Q: What does r²SCAN give for Pt on Si's site in beta-Si3N4 (P63/m) (charge 0, atom: N with 2 Si at 1.70 to 1.71 Å and 1 Pt at 1.88 Å, 1.9 Å from the defect)?
A: The net Bader charge on N in the ground state is -1.75 e and the change in N Bader charge relative to the perfect crystal is 0.56 e.